Simulation summary

Within evGW@r2SCAN, Li2Pb2S3 in C2/m is found to have a theoretical energy band gap of 1.67 eV.
orthorhombic Hg3ZnSe2Te2 in Pmm2, no. 25 was studied in HSE06, where its theoretical energy band gap equals 0.30 eV.
Within GW (G₀W₀@r2SCAN), tetragonal AuAlSe2 in P4_2/m, no. 84 is found to have a theoretical energy band gap of 4.22 eV.
Within PBEsol, cubic V4Co4SiGe3 in P-43m, no. 215 (under an applied pressure of 8 GPa) is found to have a theoretical energy band gap of 0.62 eV.
trigonal SrBe2P2 in P-3m1, no. 164 was studied in HSE06, where its theoretical energy band gap equals 1.29 eV.
Within HSE06, hexagonal InGaO3 in P63/mmc (-0.75% uniaxial strain along [11-20]) is found to have a theoretical energy band gap of 3.30 eV. Experimentally, unstrained InGaO3 (β-Ga2O3 type, C2/m) has a band gap of 3.3 eV (approximate).
orthorhombic Ba2Tl2O5 in Ima2, no. 46 was studied in PBEsol+D3(BJ), where its theoretical energy band gap equals 0.00 eV.
Within HSE12+SOC, rhombohedral Lu2OSeF2 in R-3m, no. 166 ((11-20) in-plane biaxial strain of -1%) is found to have a theoretical energy band gap of 4.05 eV.
Within PBEsol, orthorhombic Cs3TaS2Se2 in Fmm2, no. 42 ((001) in-plane biaxial strain of -2%) is found to have a theoretical energy band gap of 2.48 eV.
trigonal TlMgInCl6 in P312, no. 149 was studied in LDA, where its theoretical energy band gap equals 2.90 eV.
Within HSE12s, orthorhombic Re2FeSn3 in Cmmm, no. 65 is found to have a theoretical energy band gap of 0.00 eV.
Within MS2, tetragonal YBiO2I2 in P4mm, no. 99 is found to have a theoretical energy band gap of 2.05 eV.
rhombohedral Zr2SnN in R3m, no. 160 (with the lattice vectors of Ti2SnN) was studied in HSE12s, where its theoretical energy band gap equals 0.00 eV.
Be2Br3I in Cm was studied in CAM-B3LYP, where its theoretical energy band gap equals 8.86 eV.
rhombohedral Ge7Sb in R3m, no. 160 was studied in PBEsol, where its theoretical energy band gap equals 0.00 eV.
Within HSE06, tetragonal CaMnSn in P4/nmm, no. 129 (with the lattice vectors of CaRhSn) is found to have a theoretical energy band gap of 0.00 eV.
Within rSCAN, CsNbO3 in R3m is found to have a theoretical energy band gap of 3.79 eV.
Li2BaHfO4 in I-42m was studied in MGGAC, where its theoretical energy band gap equals 4.96 eV.
rhombohedral SnZn4SSe4 in R3m, no. 160 was studied in r2SCAN, where its theoretical energy band gap equals 0.30 eV.
Within HSE06, orthorhombic HfZn5 in Cmmm, no. 65 is found to have a theoretical energy band gap of 0.00 eV.
LiAlS2 in R-3m was studied in PBEsol, where its theoretical energy band gap equals 2.43 eV.
Within r2SCAN+SOC, rhombohedral BeHg3TeS3 in R3m, no. 160 is found to have a theoretical energy band gap of 0.70 eV.
Within OFR2, monoclinic Ni2TaPO7 in Cm, no. 8 (remark: not the ground state) is found to have a theoretical energy band gap of 1.25 eV.
tetragonal NaLiIn2Se4 in I-4, no. 82 was studied in LDA, where its theoretical energy band gap equals 1.36 eV.